Calculations on the point defect As_S (site 2 of 4) in InGa3S4 (P3m1, no. 156) (1 out of 16) with DFT-LDA (remark: doubtful) yield a total magnetic moment per cell of 0.001 μB and a highest spin moment of any atom of 0.000 μB. Calculations on Mn3Fe (Pm-3m) with DFT (PBEsol) yield a bulk modulus B of 315 GPa. Calculations on the Ga2AlP2As (010) surface (Cm, no. 8) (d_slab = 7.8 Å) with DFT (PBEsol) yield a surface energy σ of 0.84 J/m^2. Calculations on the point defect Ge_C (q = 0) in Ge2SiC (P3m1, no. 156) (36-site supercell) with DFT (PBE) yield a mean radial displacement of the defect's first coordination shell (positive outward) of 0.308 Å and a largest displacement magnitude among host-lattice atoms of 0.329 Å. With DFT (PBE), we obtain for Y3GaO6 (R3, no. 146) a VRH shear modulus G of 57.77 GPa, a polycrystalline Young's modulus (Hill) of 152.4 GPa, a highest Γ-point phonon frequency of the simulation cell of 584.8 cm-1, an energy of mixing ΔE_mix (reference states: Y2O3 and Ga2O3, both in space group R-3c) of 54.22 meV/atom, a Poisson's ratio (Hill) of 0.319 and a polycrystalline P-wave velocity of 6.368 km s⁻¹. With DFT (PBEsol), we obtain for the point defect Co_Pt (next to 5 Al, 3 Cu and 3 Pt) in Pt2CuAl2 (P3m1, no. 156) (1 out of 12) (remark: doubtful) a ΔE_sub of 1.19 eV. With r2SCAN meta-GGA, we obtain for the point defect Nb_Zr (site 2 of 3) in HfZr2N3 (P-3m1, no. 164) (8.33% Nb substitution) a D(E) averaged from about 0.4 eV below to about 0.4 eV above E_F of 0.310 states/eV per atom. Calculations on the point defect B_C in Si3C (P3m1, no. 156) (1 out of 9) with GFN1-xTB (tight binding) yield a D(E) averaged from about 0.4 eV below to about 0.4 eV above E_F of 0.119 states/eV per atom. With revPBE, we obtain for the Ga5AsSb4 (100) surface (I-4m2, no. 119) (d_slab = 6.5 Å) an electron affinity χ of 4.25 eV. Calculations on Zr2SSe3 (Cm) with r2SCAN+D3(BJ) yield a volume per atom of 24.9 Å³ per atom. As measured, bulk Cu2GeSe3 (Imm2) has a band gap of 0.8 eV. Calculations on the orthorhombic Cu2GeSe3 (100) surface (Imm2, no. 44) (d_slab = 4.0 Å) with r2SCAN meta-GGA yield a calculated minimum direct band gap of 0.820 eV. With DFT-LDA, we obtain for a 2D sheet of NbOI2 (C2, no. 5) (3-layer stack) (remark: doubtful) a cleavage energy E_cl of 0.23 J/m^2. Calculations on the η-AuSn4 (110) surface (Ccce, no. 68) (d_slab = 5.7 Å) with DFT (PBEsol) (remark: doubtful) yield a D(E) averaged from about 0.2 eV below to about 0.2 eV above E_F of 0.454 states/eV per atom. With DFT (PBEsol), we obtain for Sr2FeO3Cl (P4/nmm, no. 129) (remark: not the ground state) a net magnetic moment μ of 0.62 Bohr magnetons per atom. Calculations on the Ni2O3 (0001) surface (R-3c, no. 167) (d_slab = 4.4 Å) with r2SCAN meta-GGA yield a calculated E_gap of 0.88 eV. Calculations on a film, in (111) orientation, of CeSn3 (thickness ≈ 8 Å, Y substituted for the outermost Ce) with DFT (PBE) (remark: doubtful) yield a D(E) averaged from about 0.2 eV below to about 0.2 eV above E_F of 0.813 states/eV per atom. Calculations on the AlB2N3 (010) surface (Cm, no. 8) (d_slab = 7.9 Å) with DFT (PBE) yield a valence band maximum below the vacuum level of 5.07 eV. With DFT (PBE), we obtain for GaAlO3 (R3c, no. 161) an a-axis lattice constant of 4.939 Å, a unit-cell edge length c of 13.35 Å, a density of 5.112 g/cm³, a mean nearest-neighbor separation of 1.902 Å and a minimum distance between any two atoms of 1.894 Å. With r2SCAN+rVV10, we obtain for a 2D sheet of 2H-PbI2 (3-layer stack) a valence band maximum below the vacuum level of 6.45 eV. With HSE06 hybrid DFT, we obtain for the point defect Fe_Zn (site 1 of 3) in Zn3TeO6 (R3, no. 146) (16.7% Fe substitution) (remark: doubtful: the moment doesn't fit the electron count, so bands are partly filled on this k-mesh) a calculated largest energy gap near the Fermi level of 2.172 eV, a calculated ε(lowest unoccupied) − ε(highest occupied) of 0.000 eV, a total magnetic moment per cell of 4.209 μB and a highest spin moment of any atom of 3.823 μB. With r2SCAN+D3(BJ)-ATM, we obtain for Ag3AuAs4O12 (C2, no. 5) (remark: doubtful: it includes the strain energy of another functional's geometry) an energy of mixing ΔE_mix (reference states: AgAsO3 and AuAsO3, both in space group C2/c) of 13.12 meV/atom. With DFT-LDA, we obtain for the point defect Au_Cu in S-phase MgCuAl2 (25% Au substitution) a D(E) averaged from about 0.4 eV below to about 0.4 eV above E_F of 0.274 states/eV per atom. With DFT (PBEsol), we obtain for CoCu3 (Pm-3m, no. 221) an E_f of 0.19 eV atom⁻¹. With MACE-MPA-0+D3(BJ) (machine-learned potential), we obtain for the point defect S_W (q = 0) (site 1 of 3) in W3MoS8 (Pmm2, no. 25) (24 atoms per supercell, pure elements as reference) an E_f of 5.08 eV.